Calculated properties

We ran r²SCAN+rVV10 on MoCl5 adsorbed on a full inhibitor layer of octylphosphonic acid (bound by OctPO3H2 → PC8H18O3* + ½ H2; 5.4 per nm²) on clean W(110) (lateral cell area: 1.48 nm²) (remark: the adsorbed precursor is ionized, so this holds only at about one per cell) and found that its shortest chlorine–hydrogen distance, from the molecule to an inhibitor is 2.68 angstrom, its elevation of the precursor's Mo above the highest non-hydrogen atom of the undisturbed layer is 1.4 angstrom and its sum of the Bader net atomic charges over the adsorbed molecule is -0.56 e.